Computed values

At the r²SCAN level, Pd₄PtSeZn (P4/mmm) shows a net spin moment of 0.00 μ_B/atom.

According to r²SCAN, LaPaO4 (R-3m) has a net spin moment of 0.00 μ_B/atom.

According to r²SCAN, AuSi (Cmcm) has a net spin moment of 0.00 μ_B/atom.

At the r2SCAN+rVV10 level, AgHfRbTe₃ (Cmcm) shows a net spin moment of 0.00 μ_B/atom.

According to r2SCAN+rVV10, CsPdTlAs2 (Cmcm) has a net spin moment of 0.00 μ_B/atom.

At the r²SCAN level, KSrHg2 (Fm-3m) shows a net spin moment of 0.00 μ_B/atom.

At the r²SCAN level, AgIn₂Na₃ (Fd-3m) shows a net spin moment of 0.00 μ_B/atom.

At the r²SCAN level, ThAsTe (P4/nmm) shows a net spin moment of 0.00 μ_B/atom.